DFT results

formula	symmetry	system	theory	EA [eV]
Ag$_2$O$_6$TeZn$_2$(010)	C2/m, monoclinic	4.6 Å film	r2SCAN+D3(BJ)	3.9